DFT results

| formula | space group | system | functional | remark | result | experimental value |
|---|---|---|---|---|---|---|
| Bi$_3$LaS$_6$ | P2$_1$/m | neutral vacancy on the La sublattice, La-rich growth conditions | r²SCAN+rVV10 | - | E$_f$ 8.62 eV | - |
| CsS$_2$Tm | R$\bar{3}$m | Cl replacing S, under the most favorable growth conditions for the defect | r²SCAN+rVV10 with HSE06 band edges | - | ΔE$_f$(q = +1) with the Fermi energy at the VBM -1.90 eV; ΔE$_f$(q = 0) with the Fermi energy at the VBM 1.06 eV | - |
| B-tantalum pentoxide | C2/c | Ru replacing Ta | r²SCAN with HSE06 band edges | further charges may be stable | (2+/1+) defect level above the top of the valence band 1.05 eV; (2+/1+) defect level below the bottom of the conduction band 3.64 eV; (1+/0) defect level above the top of the valence band 1.35 eV; (1+/0) defect level below the bottom of the conduction band 3.34 eV; (0/1-) defect level above the top of the valence band 2.61 eV; (0/1-) defect level below the bottom of the conduction band 2.09 eV | - |
| (100) cubic barium stannate surface | - | BaO termination above SnO$_2$, from the bulk band edges | r2SCAN | - | electron affinity (EA) 2.43 eV | BaSnO3 (Pm-3m): electron affinity 3.91 eV |
| B8 magnesium telluride | - | N replacing Te | HSE06 | further charges may be stable | (1+/1-) defect level above the top of the valence band 0.03 eV; (1+/1-) defect level below the bottom of the conduction band 1.48 eV | - |
| GaNi$_2$SbTi$_2$ | I$\bar{4}$2d | Sn replacing Sb | r²SCAN with HSE06 band edges | - | (0/1-) defect level above the top of the valence band 0.04 eV; (0/1-) defect level below the bottom of the conduction band 0.67 eV | - |
| monoclinic zirconia | - | migration of the Sr$_{\mathrm{Zr}}$–V$_{\mathrm{Zr}}$ pair, q = -6 | r2SCAN | The guest and the vacancy have formal charges of one sign, so they may repel, and be kept together only by the definition | migration barrier along [0 1 0] 3.09 eV; highest saddle-point energy for solute jumps 2.38 eV; diffusion barrier in the (1 0 0) plane (upper limit) 3.42 eV; 3D migration energy E$_m$ (upper bound) 4.15 eV | - |
| marcasite FeTe2 | Pnnm | Br on Te's site | r²SCAN with HSE06 band edges | - | ZPL energy for electron capture by the +1 charge state 0.76 eV; relaxation energy for electron capture in charge state +1 0.11 eV; mean phonon energy of the q → q − 1 electron-capture transition with q = +1 26 meV; S (Huang–Rhys, lower bound) for e⁻ capture at q = +1 4.2; classical activation energy for non-radiative electron capture by a centre of charge +1 0.95 eV; emission peak energy for radiative electron capture in charge state +1 0.65 eV | - |
| AlCuHg$_2$S$_4$ | I$\bar{4}$ | Li replacing Hg, on the 2c site with fractional coordinates (0, 0.5, 0.25) | HSE06 | - | (0/1-) defect level above the top of the valence band 0.05 eV; (0/1-) defect level below the bottom of the conduction band 1.29 eV | - |
| SrCaSn2O6 | Pmn21 | neutral Sn vacancy, Sn-rich | r2SCAN | - | change in total magnetic moment 0.0 μ_B | - |
| cuprite cuprous oxide | - | Ti$_{\mathrm{i}}$ diffusion, q = +2 | r2SCAN | At the lowest form or the saddle a carrier is only weakly bound, and spreads over much of the supercell; The lowest form's or the saddle's largest moves, in the smaller cell and then in HSE06, add up to over 0.8 Å, so HSE06's value is less sure; At the highest saddle the closed shell isn't the lowest electronic state | E$_{mig}$ for 3D diffusion 0.69 eV | - |
| monoclinic hafnium oxide | P2$_1$/c | Y replacing Hf adjacent to S replacing O | HSE06 | S_O–Y_Hf(+7) may not be converged; a level of S_O–Y_Hf may be missing | net magnetic moment of the defect with charge +7 0 μ_B | - |